DFT results

Calculations on an isolated W adatom on W(110) with 0.25 ML of Zn substituted into the surface layer with PBEsol (remark: not checked against measurements; the added element's arrangement is assumed) yield a hopping diffusion barrier in the easiest direction of 1.854 eV.
With PBEsol, we obtain for an isolated Ru adatom on Ru(0001) with 0.25 ML of Zn substituted into the surface layer (remark: not checked against measurements; the added element's arrangement is assumed) a hopping diffusion barrier in the easiest direction of 1.384 eV.
Calculations on a single Cu adatom on Cu(111) with Ge in a quarter of its top layer with r²SCAN+rVV10 (remark: not checked against measurements; the added element's arrangement is assumed) yield a hopping diffusion barrier in the easiest direction of 0.108 eV.
Calculations on an isolated Mo adatom on Co(0001) with 25% Si in the top layer with r²SCAN+rVV10 (remark: not checked against measurements; the added element's arrangement is assumed) yield a hopping diffusion barrier in the easiest direction of 0.151 eV.
With RPBE, we obtain for a single Cu atom adsorbed on the Mo(110) surface at a biaxial tensile strain of 1.5% (remark: not checked against measurements) a hopping diffusion barrier in the easiest direction of 0.213 eV.
With PBEsol, we obtain for a single Ru adatom on Ta(110) under 3% of biaxial compression (remark: not checked against measurements) a hopping diffusion barrier in the easiest direction of 0.616 eV.
With PBEsol, we obtain for a single Pt adatom on Pt(111) under 3% of biaxial compression (remark: not checked against measurements) a hopping diffusion barrier in the easiest direction of 0.266 eV.
With PBEsol, we obtain for an adsorbed Ag monomer on Si(100)-(2×1) with one Cl at each end of every surface dimer (remark: the same calculation in r2SCAN+rVV10 missed its lab check on barriers) a hopping diffusion barrier in the easiest direction of 0.152 eV and a hopping diffusion barrier in the second easiest direction of 0.458 eV.
With PBEsol, we obtain for a single Mo adatom on Rh(100) (remark: the same calculation in r2SCAN+rVV10 missed its lab check on barriers) a hopping diffusion barrier in the easiest direction of 1.277 eV and a barrier for exchange with a surface atom of 1.018 eV.
Calculations on a single Rh adatom on Ir(100) with RPBE (remark: the same calculation in r2SCAN+rVV10 missed its lab check on barriers) yield a hopping diffusion barrier in the easiest direction of 0.950 eV and a barrier for exchange with a surface atom of 0.984 eV.
Calculations on a single W atom adsorbed on graphene with rev-vdW-DF2 (remark: the same calculation in r2SCAN+rVV10 missed its lab check on barriers; functionals disagree on its spin) yield a hopping diffusion barrier in the easiest direction of 0.026 eV.
Calculations on a single Ru adatom on monolayer MoS2 under 1.5% of biaxial tension with rev-vdW-DF2 (remark: the same calculation in r2SCAN+rVV10 missed its lab check on barriers) yield a hopping diffusion barrier in the easiest direction of 0.892 eV.
Calculations on an individual Cu atom on an uncovered ZrN(100) substrate with RPBE (remark: the same calculation in r2SCAN+rVV10 missed its lab check on barriers; the program warned about an electronic state) yield a hopping diffusion barrier in the easiest direction of 0.029 eV.
With RPBE, we obtain for an individual Mo atom on an uncovered TaC(100) substrate (remark: the same calculation in r2SCAN+rVV10 missed its lab check on barriers) a hopping diffusion barrier in the easiest direction of 0.242 eV.